Simulation summary

Q: What does r2SCAN+rVV10 give for the band of the in-plane vibration of H bonded to three Mo (mixed with the up-and-down vibration of H bonded to three Mo; 2 modes per cell) at the reacting site after the step BH3 → BH2* + H* on Mo(110) with no preadsorbed species (1.1 nm² per periodic cell) (remark: such values missed their lab check in r2SCAN+rVV10; the product may have lower forms)?
A: The position of the band's lowest-lying mode in the harmonic approximation is 798 cm-1 and the harmonic wave number of the uppermost mode in the band is 812 cm-1.

Task: estimate the r2SCAN+rVV10 result for the band of the symmetric stretch of H bonded to Ru and Si (mixed with the antisymmetric stretch of H bonded to Ru and Si; 2 modes per cell) at the reacting site before the step Cl* + SiH3* → SiH3Cl (earlier: SiH3Cl dissociates at its bond to Cl) on Ru(0001) with no preadsorbed species (1.0 nm² per periodic cell) (remark: such values missed their lab check in r2SCAN+rVV10).
Answer: position of the band's lowest-lying mode in the harmonic approximation 1771 cm-1 and harmonic wave number of the uppermost mode in the band 1789 cm-1